r2SCAN shifted to the HSE06 gap run on LaPbO₂Cl in No. 11 finished: index of refraction at 589 nm approximately perpendicular to the bc-plane = 2.00, n(589 nm) at 5° from c = 2.06, nb(589 nm) = 2.07
r2SCAN+rVV10 shifted to the HSE06 gap run on Cs2LaPrSe4 in P2/m finished: refractive index n for 589 nm light polarised normal to (001) = 2.33, RI at 589 nm (along a) = 2.46, nb(589 nm) = 2.46
r2SCAN+rVV10 shifted to the HSE06 gap run on ZnMgLa₂Te₅ in No. 36 finished: RI at 589 nm (along a) = 3.56, nb(589 nm) = 3.59, RI at 589 nm (along c) = 3.57
r2SCAN+rVV10 shifted to the HSE06 gap run on Sn₂BaO₃ in No. 12 finished: refractive index approximately perpendicular to (001) at a wavelength of 589 nm = 2.56, nb(589 nm) = 2.80, RI at 589 nm (vibration direction 4° from a) = 3.38